Calculated properties

When F on O's site next to Sn on Si's site in alpha-quartz SiO2 in P3221 (charge 0, spin 1/2, about C1 symmetry, nucleus: O with 2 Si at 1.62 to 1.63 Å, 2.75 Å from the atom with the most spin) is calculated with DD-PBE0 on HSE06 geometries, the isotropic ¹⁷O hyperfine coupling a is -78.9 MHz, the axial ¹⁷O hyperfine coupling b (A∥ = a + 2b) is -9.59 MHz, the quadrupole coupling eQVzz/h of ¹⁷O is -5.43 MHz and the net spin on the atom (in its Voronoi cell) is 0.088 electrons.

We ran r²SCAN on HSE06 geometries on N on the O site (NO) in o-HfO2 in Pca21, no. 29 (charge +2, spin 1/2, on the O site with 3 Hf at a mean 2.10 Å, about C1 symmetry, nucleus: O with 4 Hf at 2.13 to 2.28 Å, 2.49 Å from the atom with the most spin) (remark: the electron may be partly the host's own; in a test radical the isotropic part was over 25% off the all-electron value) and found that its isotropic ¹⁷O hyperfine coupling a is -6.22 MHz and its axial ¹⁷O hyperfine coupling b (A∥ = a + 2b) is -2.99 MHz.